Computed values

Sn3CoY3 in C2/m
functional: r2SCAN
elastic stiffness constant C44: 63.2 GPa
elastic stiffness constant C55: 31.2 GPa
elastic stiffness constant C66: 42.0 GPa
elastic stiffness constant C15: -6.2 GPa
elastic stiffness constant C25: 3.2 GPa
elastic stiffness constant C35: 1.2 GPa

Sc3WO7 in C2221
functional: r²SCAN+U
total magnetic moment per atom: 0.0 μB per atom